DFT results

amorphous phase of InGaZnO4 (3 K/ps quench), In atom (neighbours O at 2.16, 2.20, 2.22, 2.23, 2.39 and 2.42 Å; nearest metal Ga at 3.15 Å; 2.05 Å from the defect) at an O vacancy (charge +1; the missing O was bonded to 1 In, 1 Ga and 1 Zn; nearest metals Ga at 1.9 Å, In at 2.1 Å, Zn at 2.2 Å, Ga at 3.6 Å and Ga at 3.7 Å) / HSE06 on r2SCAN geometries (remark: not checked against measurements; a learned potential made the glass; this method's Ga and In couplings were 30 to 70% too small in two measured radicals; the isotropic part lacks core polarization; this form is never the stable one in HSE06) / isotropic ¹¹⁵In hyperfine coupling: 282 MHz / principal ¹¹⁵In hyperfine value (smallest in size): 270 MHz / principal ¹¹⁵In hyperfine value (middle in size): 270 MHz / principal ¹¹⁵In hyperfine value (largest in size): 305 MHz